First-principles data

Q: What does r2SCAN+rVV10 give for one Sn atom on a free-standing pristine SnS2 monolayer with the octahedral 1T structure (where it lands)?
A: The Bader charge of Sn is 1.02 e, the Hirshfeld atomic spin moment, Sn is 0.00 μ_B, the total spin moment of the cell is 0 μ_B and the d_min(Sn–S) is 2.60 angstrom.

Q: What does r2SCAN give for a Zn atom (bonded to 4 O; 3.60 Å from the defect) at an O vacancy (charge 0; the missing O was bonded to 4 Zn; nearest metals Zn at 1.5 Å, Zn at 1.6 Å, Zn at 2.3 Å, Zn at 2.4 Å and Zn at 3.6 Å) in amorphous ternary oxide containing gallium and zinc in a mole ratio of 1 to 5 (remark: such values missed their lab check; a learned potential made the glass; the sign means little, as η is near 1)?
A: The nuclear quadrupole coupling constant C_Q of ⁶⁷Zn is 20.3 MHz and the EFG asymmetry parameter η is 0.99.

Q: What does r2SCAN give for an O atom (bonded to 2 In and 2 Zn; 3.43 Å from the defect) at interstitial H (charge +1; as a hydroxyl; nearest metals Zn at 2.5 Å, Zn at 2.6 Å, Zn at 2.6 Å, In at 2.7 Å and In at 3.2 Å) in low-density a-InGaZnO4 model with ρ = 5.24 g·cm⁻³ (remark: not checked against measurements; a learned potential made the glass; includes a lasting rearrangement of the glass; without the cell's charged background, about 0.2 eV higher per unit of positive charge; with the core hole its sign may differ)?
A: The initial-state O 1s core-level shift (CLS) from the mean O binding energy in the defect-free film is 0.43 eV and the initial-state contribution to the O 1s binding energy shift, referenced to the same atom with no defect present is 0.11 eV.

Q: What does r2SCAN+rVV10//rev-vdW-DF2 give for RhCl(PF3)2* + AlCl3* → Rh(PF3)2* + AlCl4* on RhAl(110) (Al/Rh termination) (remark: the same calculation in rev-vdW-DF2 missed its lab check; only an estimate, as no saddle converged; further bonds break past the saddle)?
A: The activation barrier with respect to the separately adsorbed reactants is 0.76 eV.

Q: What does HSE06 on r2SCAN+rVV10 geometries give for an unsupported 6-cation-layer HfO2 (100) slab cleaved from the antipolar Pbca phase (indexed on a 10.0 × 5.2 × 5.0 Å cell, with 2 × (O replaced by NH) on each face per 26 Å² cell) (remark: not checked against measurements)?
A: The γ_surf (mean of both faces, relative to the crystal and free NH3 and H2O at 0 K) is 2.93 J/m², the formation energy relative to bulk monoclinic P21/c and gas-phase NH3 and H2O at 0 K is 859.6 meV per cation, the bulk energy difference ΔE, parent phase minus monoclinic (P21/c) phase is 57.8 meV per cation and the total-energy change per substitution of NH for O on the bare film, with uptake of NH3 and release of H2O (negative when energetically favoured) is 0.804 eV.

Task: estimate the ωB97M-V//ωB97X-D3(BJ) result for the gas-phase ion-pair formation e⁻ + SiMe2(SiMe3) → SiMe2⁻ + SiMe3⁺ + e⁻ (remark: not checked against measurements).
Answer: thermodynamic energy threshold E_thr at 0 K 7.99 eV

Q: What does PW6B95-D3(BJ)//ωB97X-D3(BJ) give for the product complex for the gas-phase silylation reaction ZrCl4 + SiH2Cl2 → Zr(SiHCl2)Cl3 + HCl (singlet) (remark: not checked against measurements)?
A: The relative enthalpy at 298 K (vs. separated reactants) is 149.0 kJ mol⁻¹.

Q: What does transition-state theory on rev-vdW-DF2//r2SCAN+rVV10 give for triethylaluminium adsorbed on a full inhibitor layer of (dimethylamino)trimethylsilane (bound by SiMe3(NMe2) → SiC5H14N* + ½ H2; 2.0 per nm²) on bare Mo(110) (1.54 nm² cell, gas at 10 Pa) (remark: not checked against measurements; the inhibitors move aside, over an unknown barrier; with estimated vibrations)?
A: The log10 θ_mol,eq (fractional, non-reactive) at 250 °C is -4.1.

Q: What does r2SCAN give for an ordered alloy with N substituting for 1 of 16 C atoms in carbon [Fd-3m] (neutral C15N cell of symmetry R3m)?
A: The mean lattice parameter ⟨a⟩ (host-cell basis) is 3.580 angstrom, the average unit-cell angle α referred to the host lattice is 88.74 deg, the mean cell angle β (of the host's cell) is 91.26 degrees, the mean cell angle γ (of the host's cell) is 91.26 degrees, the N magnetic moment is 0.20 μ_B and the volume difference from the pure host crystal per nitrogen atom is 1.6 Å^3.

Q: What does HSE06 give for N(O) in α-aluminium oxide [R-3c] (in its lowest form at each charge) (remark: the spin is unsure; not checked against measurements)?
A: The hydrostatic strain-induced shift in formation energy for charge state q = +1 at ΔV/V = -1.5%, with E_F at the valence band maximum is 88 meV, the hydrostatic strain-induced shift in formation energy for charge state q = +1 at ΔV/V = +1.5%, with E_F at the valence band maximum is -90 meV, the change in defect formation energy at -2% biaxial strain in the (001) plane for charge state +1, with the Fermi level at the VBM is 354 meV, the change in defect formation energy at +2% biaxial strain in the (001) plane for charge state +1, with the Fermi level at the VBM is -157 meV, the ΔE_form (-1% strain, uniaxial stress ∥ [100], q = +1, E_F at VBM, most stable orientation) is 42 meV and the ΔE_form (+1% strain, uniaxial stress ∥ [100], q = +1, E_F at VBM, most stable orientation) is -48 meV.

Q: What does scalar-relativistic PBE0 give for an isolated neutral Rb–Mo atom pair (lowest electronic state found, head-on collision, by centre-of-mass energy) (remark: not checked against measurements)?
A: The classical turning point at 1000 eV is 0.646 angstrom and the classical turning point at 3000 eV is 0.4632 angstrom.

Task: estimate the HSE06 on r2SCAN+rVV10 geometries result for a free-standing (010) film of 6 cation layers cut from monoclinic (P21/c) ZrO2 (with 3 H2O taken up on each face per 27 Å² cell) (remark: not checked against measurements; some molecules are loosely bound and turn easily; sensitive to the arrangement of H; the k-mesh can miss a band edge).
Answer: average ionization potential of the two surfaces 6.60 eV, electron affinity E_vac − E_C (avg. of both sides) 1.22 eV and calculated band gap (counting any surface states) 5.38 eV

Task: estimate the ωB97X-D3(BJ) result for gaseous CH2FCF3⁻ (doublet, much stretched, anion of: 1,1,1,2-tetrafluoroethane) (remark: the ion is at best metastable).
Answer: shortest carbon–fluorine distance 1.354 angstrom, shortest carbon–hydrogen distance 1.076 angstrom and C–C distance 1.451 angstrom

Task: estimate the transition-state theory on optB88-vdW//r2SCAN+rVV10 result for the reaction [C2H3O2]* + HfCp2Cl2 → Cl* + [C2H3O2]Hf(C5H5)2Cl* (HfCp2Cl2 = dichlorobis(cyclopentadienyl)hafnium) at a full inhibitor layer of acetic acid (bound by AcOH → C2H3O2* + ½ H2; 7.6 per nm²) on bare Ru(0001) slab (1.57 nm² cell, gas at 10 Pa) (remark: not checked against measurements; from a constrained structure, not a true saddle; with estimated vibrations).
Answer: k_B T² d ln k/dT for the reaction from the adsorbed state at 250 °C 3.90 eV, log10 of the rate constant from the adsorbed state in s⁻¹ at 250 °C -25.9 and log10 of the reaction probability per impingement at T = 250 °C -38.9

Q: What does r2SCAN give for Re(Ge) in germanium (net spin 1 μB at charge 0 and 0 μB at charge -1) (remark: one charge would lose its carrier to a band; this method missed its lab check)?
A: The acceptor ionization energy (0/-) is -0.05 eV and the (0/-) thermodynamic transition level below the conduction band edge is 0.50 eV.

Task: estimate the HSE06-D3(BJ)//r2SCAN+rVV10 with a ωB97M-V cluster correction result for the etch step (*O)SiF3 + HF(g) → *OH + SiF4(g) (HF breaking the last Si-O back bond; once the site has reacted with 2 HF) on amorphous SiO2 with 1.4 free OH per nm² (at the Si that starts bonded to F at 1.56, F at 1.57, F at 1.58 and O at 1.59 Å, whose 1.59 Å bond breaks, 1.45 nm² cell) (remark: r2SCAN+rVV10 missed its lab check on barriers; one patch of a glass that a learned potential made; one site of one small amorphous model; the surface is metastable, as it has a lower form).
Answer: intrinsic activation barrier (referenced to the adsorbed reactants) 1.28 eV, ΔE_TS vs. isolated reactants 0.75 eV, reverse barrier from the adsorbed products 0.95 eV and overall E_a (max. rise from any state to a later one, incl. desorption) 1.28 eV

Q: What does rev-vdW-DF2 give for solid Zn(C14H24N)(C5Me5) (C14H24N has SMILES Cc1c(C)c(C)[c-](CCCN(C)C)c1C) (molecular crystal, space group P21/c, 4 formula units per primitive cell) (remark: this method missed its lab check on differences between like compounds; this functional's sublimation energies depend on the pseudopotentials)?
A: The static energy of sublimation ΔE_sub, phonons and molecular vibrations excluded is 142.2 kJ mol⁻¹, the ΔH_sub(298 K) estimated as ΔE_static − 2RT is 137.2 kJ mol⁻¹, the energy required to separate the crystal into isolated molecules frozen at their crystal geometry is 149.8 kJ mol⁻¹ and the monomer relaxation energy E(optimized) − E(crystal geometry) is -7.6 kJ mol⁻¹.

Task: estimate the PBEsol + Boltzmann transport with electron-phonon scattering result for YPb3 [Pm-3m] (remark: the same calculation in r2SCAN missed its lab check on Hall coefficients for a constant mean free path).
Answer: ordinary low-field Hall coefficient R_H at 295 K (negative for electrons) 0.605 ×10⁻¹⁰ m³/C and Hall mobility limited by electron-phonon scattering at T = 295 K 2.6 cm²/(V s)

Q: What does HISS give for an N dangling bond (backed by three Al) near the interface of Al2O3 on Al0.25Ga0.75N(0001) (1.1 Å into the Al0.25Ga0.75N from interface 2, the N face, (000-1), of Al0.25Ga0.75N against Al2O3, total charge 0, reaction: N• + H2 → N-H + H) (remark: one path at one site in one model; the start was held apart, and is no minimum; the H2 is bound to the site; the released atom ends up bonded, not free; not checked against measurements)?
A: The energy of the reaction-path starting point relative to the neutral dangling bond and H2 at infinite separation is 0.66 eV.

Task: estimate the HSE06 (partly with r2SCAN force constants) + T-matrix and Boltzmann transport result for In(Al) in zinc-blende aluminium phosphide [F-43m] (neutral, 1e20 defects/cm³) (remark: the same calculation in r2SCAN missed its lab check).
Answer: reduction in lattice thermal conductivity at 300 K 55 % and thermal resistivity increment ΔW (300 K) 12 m K/kW

Task: estimate the ωB97X-D3(BJ) result for gaseous ZrMe3 (name: trimethylzirconium).
Answer: r(Zr-C) (center to ligand) 2.213 angstrom and angle subtended at Zr by two C atoms 115 deg

Task: estimate the transition-state theory on r2SCAN on r2SCAN+rVV10 geometries result for one N2 molecule in amorphous Ta2O5 (remark: not checked against measurements; a learned potential made the glass; uncertain by an order of magnitude or more; a real film may be far more permeable; in some cells a lower path may be missing, or what the saddle joins is unconfirmed, or the top is approximate, as no saddle converged).
Answer: log10 permeability in mol/(m s Pa) at 25 °C (dilute-gas limit, median of 5 cells) -66.5, log10 permeability in mol/(m s Pa) at 200 °C (dilute-gas limit, median of 5 cells) -47.7 and log10 permeability in mol/(m s Pa) at 400 °C (dilute-gas limit, median of 5 cells) -38.0

Task: estimate the HSE06 result for the F(i)-v(Si) complex in zinc-blende SiGe (an ordered alloy, net spin 1 μB at charge 0 and 2 μB at charge -1) (remark: the same atoms are lower as another defect; the spin is unsure).
Answer: acceptor ionization energy (0/-) 0.62 eV and (0/-) thermodynamic transition level below the conduction band edge 0.47 eV

Task: estimate the r2SCAN on r2SCAN+rVV10 geometries result for a C atom (bonded to 2 H and C, and to Ir of the surface; one of 2 alike) of intact adsorbed C2H4 on p(2×2)-O/Ir(111) (0.25 ML, fcc hollow) (coverage 0.98 per nm²).
Answer: ground-state q_Bader(C) -0.15 e, Bader atomic charge q(C) in the core-hole final state, hole charge counted -1.19 e and Bader electron gain ΔN of the adsorbate in response to core ionization (overestimates the transferred charge) 0.73